NbRhPtCu (I-4m2, tetragonal) was studied in r²SCAN, where its colour CIELAB (L*) equals 79, its colour CIELAB (a*) equals 0.00, its colour CIELAB (b*) equals 0.00 and its colour CIELAB (C*) equals 1.

Within r²SCAN, Ni5AlAs2 (Immm) is found to have a colour CIELAB (L*) of 79, a colour CIELAB (a*) of 3, a colour CIELAB (b*) of 11 and a colour CIELAB (C*) of 12.

LaPdGe<sub>2</sub> (Cmcm, orthorhombic) was studied in r²SCAN, where its colour CIELAB (L*) equals 76, its colour CIELAB (a*) equals -1, its colour CIELAB (b*) equals 5 and its colour CIELAB (C*) equals 5.

Within r²SCAN, Sr2CaPd9 (R-3m) is found to have a colour CIELAB (L*) of 80, a colour CIELAB (a*) of -1, a colour CIELAB (b*) of 6 and a colour CIELAB (C*) of 6.

SrAu<sub>4</sub>Al (Cmcm, orthorhombic) was studied in r²SCAN, where its colour CIELAB (L*) equals 90, its colour CIELAB (a*) equals -2, its colour CIELAB (b*) equals 4 and its colour CIELAB (C*) equals 4.

Within r²SCAN, CaYRh<sub>2</sub>Ga (Imm2, orthorhombic) is found to have a colour CIELAB (L*) of 74, a colour CIELAB (a*) of 3, a colour CIELAB (b*) of 1 and a colour CIELAB (C*) of 3.

B2 MnZn was studied in r²SCAN, where its colour CIELAB (L*) equals 70, its colour CIELAB (a*) equals 10, its colour CIELAB (b*) equals 12 and its colour CIELAB (C*) equals 16.

Cu<sub>3</sub>SiSe<sub>4</sub> (I-42m, tetragonal) was studied in r²SCAN, where its colour CIELAB (L*) equals 53, its colour CIELAB (a*) equals -7, its colour CIELAB (b*) equals -5 and its colour CIELAB (C*) equals 8.

La<sub>3</sub>Cu<sub>3</sub>Au<sub>2</sub> (Cmcm, orthorhombic) was studied in r²SCAN, where its colour CIELAB (L*) equals 78, its colour CIELAB (a*) equals 8, its colour CIELAB (b*) equals 10 and its colour CIELAB (C*) equals 13.

CaPd<sub>3</sub>P (P4/nmm, tetragonal) was studied in r²SCAN, where its colour CIELAB (L*) equals 77, its colour CIELAB (a*) equals -3, its colour CIELAB (b*) equals 1 and its colour CIELAB (C*) equals 3.

PaNiBN (P4/nmm, tetragonal) was studied in r²SCAN, where its colour CIELAB (L*) equals 74, its colour CIELAB (a*) equals 3, its colour CIELAB (b*) equals 3 and its colour CIELAB (C*) equals 4.

Sr<sub>2</sub>Ag<sub>6</sub>Sn (P-3m1, trigonal) was studied in r²SCAN, where its colour CIELAB (L*) equals 87, its colour CIELAB (a*) equals -1, its colour CIELAB (b*) equals 3 and its colour CIELAB (C*) equals 4.

Within r²SCAN, BaNiSn<sub>2</sub>Ge (I4mm, tetragonal) is found to have a colour CIELAB (L*) of 80, a colour CIELAB (a*) of 1, a colour CIELAB (b*) of 3 and a colour CIELAB (C*) of 3.

BaIr<sub>6</sub>In<sub>12</sub> (R-3m, rhombohedral) was studied in r²SCAN, where its colour CIELAB (L*) equals 77, its colour CIELAB (a*) equals -1, its colour CIELAB (b*) equals 5 and its colour CIELAB (C*) equals 5.

Within r²SCAN, CaNiRh2B (P4/mmm) is found to have a colour CIELAB (L*) of 82, a colour CIELAB (a*) of -1, a colour CIELAB (b*) of 0.00 and a colour CIELAB (C*) of 1.

Sr2Cu4AlGe3 (P-4m2) was studied in r²SCAN, where its colour CIELAB (L*) equals 79, its colour CIELAB (a*) equals -5, its colour CIELAB (b*) equals 21 and its colour CIELAB (C*) equals 22.

Ti<sub>2</sub>V<sub>2</sub>Co (I4/mmm, tetragonal) was studied in r²SCAN, where its colour CIELAB (L*) equals 80, its colour CIELAB (a*) equals 2, its colour CIELAB (b*) equals 5 and its colour CIELAB (C*) equals 5.

Within r²SCAN, Hf<sub>2</sub>Zr<sub>3</sub>In<sub>3</sub> (Immm, orthorhombic) is found to have a colour CIELAB (L*) of 78, a colour CIELAB (a*) of 1, a colour CIELAB (b*) of 4 and a colour CIELAB (C*) of 4.

Y2AuZn (P4/mmm) was studied in r²SCAN, where its colour CIELAB (L*) equals 72, its colour CIELAB (a*) equals 3, its colour CIELAB (b*) equals 2 and its colour CIELAB (C*) equals 4.

Cu3Pd4O12 (Im-3) was studied in r²SCAN, where its colour CIELAB (L*) equals 68, its colour CIELAB (a*) equals 2, its colour CIELAB (b*) equals -7 and its colour CIELAB (C*) equals 7.

ScAu<sub>2</sub>Zn<sub>2</sub>Ga (P-3m1, trigonal) was studied in r²SCAN, where its colour CIELAB (L*) equals 86, its colour CIELAB (a*) equals -2, its colour CIELAB (b*) equals 7 and its colour CIELAB (C*) equals 8.

Ba2Au4SnSb3 (P-4m2) was studied in r2SCAN+rVV10, where its colour CIELAB (L*) equals 76, its colour CIELAB (a*) equals -2, its colour CIELAB (b*) equals 0.00 and its colour CIELAB (C*) equals 2.

Y<sub>2</sub>Ir<sub>2</sub>In (Immm, orthorhombic) was studied in r²SCAN, where its colour CIELAB (L*) equals 72, its colour CIELAB (a*) equals 6, its colour CIELAB (b*) equals -3 and its colour CIELAB (C*) equals 7.

Y2Ni4GeP3 (P-4m2) was studied in r²SCAN, where its colour CIELAB (L*) equals 74, its colour CIELAB (a*) equals -2, its colour CIELAB (b*) equals 3 and its colour CIELAB (C*) equals 3.